Calculated properties

r²SCAN run on tetragonal Ta₂V₂TiC₅ [I4/mmm] finished: theoretical energy gap = 0.00 eV
SevenNet-0 (machine-learned potential) run on rhombohedral SnGeSi₆ [R3m] (remark: without LO-TO splitting) finished: ω_max(Γ) = 405 1/cm
PBE run on SnSi3 [R3m] (remark: without LO-TO splitting) finished: ω_max(Γ) = 457 1/cm
PET-OMat-S+D3(BJ) (machine-learned potential) run on monoclinic MgCdCl₄ [P2/m] finished: formation enthalpy = -1.74 eV atom⁻¹
MACE-MPA-0 (machine-learned potential) run on tetragonal BaSrHf₂O₆ [P4/mmm] finished: formation enthalpy = -3.53 eV atom⁻¹
PBEsol run on Pb3Hg3Zn2Se8 [Cmm2] finished: hole eff. mass (directional harmonic avg.) = 0.591 m₀
PBEsol run on CeLaTe6, sheet, -0.5% biaxial strain in its plane finished: ΔE vs. the undeformed cell = 0.871 meV per atom, mean in-plane stress (σxx + σyy)/2 (negative in compression) = -1.056 N/m
HSE06@PBE run on Ta2O5 [Cm], +0.75% shear strain between [001] and [010] finished: theoretical energy gap = 5.06 eV [experiment: Ta2O5 (phase not stated): band gap 4.0 eV (n-type)]